CH₃ on the Ru(101̄5) surface at a 2,4-dimethylpentadienyl precoverage of 1.2 nm⁻², 1.69 nm² cell, dmpd: 2,4-dimethylpentadienyl by RPBE//rev-vdW-DF2 (remark: the same calculation in rev-vdW-DF2 missed its lab check on clean surfaces; the clean surface's cell may differ in width) -> adsorption energy penalty vs. the clean surface (positive = weaker binding) 0.07 eV
CHOH adsorbed on the Rh(111) surface with 1.3 preadsorbed Cp ligands per nm², supercell area of 1.57 nm² by RPBE//rev-vdW-DF2 (remark: the same calculation in rev-vdW-DF2 missed its lab check on clean surfaces; the clean surface's cell may differ in width) -> adsorption energy penalty vs. the clean surface (positive = weaker binding) 0.02 eV
HCOO adsorbed on Ir(111) precovered with 1.9 acac per nm², 1.61 nm² cell, acac: acetylacetonate by RPBE//rev-vdW-DF2 (remark: the same calculation in rev-vdW-DF2 missed its lab check on clean surfaces; the clean surface's cell may differ in width) -> adsorption energy penalty vs. the clean surface (positive = weaker binding) 0.07 eV
SiH₃SiH₂SiH₂ on Si-terminated Mo₃Si(110) with 5.9 I atoms per nm² preadsorbed, supercell area of 1.35 nm² by RPBE//rev-vdW-DF2 (remark: the same calculation in rev-vdW-DF2 missed its lab check on clean surfaces; an adsorbate has partly split) -> adsorption energy penalty vs. the clean surface (positive = weaker binding) 2.42 eV
Si₂H₆/NiSi(111) adsorption system (Ni/Si-terminated, 8.6 CO/nm² preadsorbed), supercell area of 1.16 nm² by r2SCAN+rVV10//rev-vdW-DF2 (remark: the same calculation in rev-vdW-DF2 missed its lab check on clean surfaces; the surface itself rearranges; an adsorbed state may be short-lived; it binds differently on the clean surface) -> adsorption energy penalty vs. the clean surface (positive = weaker binding) 0.25 eV
CH₃O on EtCp-precovered Mo(110) (2.3 EtCp/nm²), supercell area of 1.75 nm² by rev-vdW-DF2 (remark: this method missed its lab check on clean surfaces; the clean surface's cell may differ in width) -> adsorption energy penalty vs. the clean surface (positive = weaker binding) 0.45 eV
Al(CH3)2Cl adsorbed on Al/Sc-terminated Al3Sc(111) precovered with 5.2 I per nm², 1.16 nm² cell by RPBE//rev-vdW-DF2 (remark: the same calculation in rev-vdW-DF2 missed its lab check on clean surfaces; the layer rearranges into a higher form than its reference, and a lower one may exist; an adsorbed state may be short-lived) -> adsorption energy penalty vs. the clean surface (positive = weaker binding) 0.70 eV
NiCp(NO) adsorbed on Ni-terminated δ-Ni2Si(100) (axes b < a < c) precovered with 22.9 Ni per nm², supercell area of 1.05 nm² by r2SCAN+rVV10//rev-vdW-DF2 (remark: the same calculation in rev-vdW-DF2 missed its lab check on clean surfaces; may include the slab's own magnetism; an adsorbate's ring lies on the surface, and has nearly left its metal) -> adsorption energy penalty vs. the clean surface (positive = weaker binding) -0.74 eV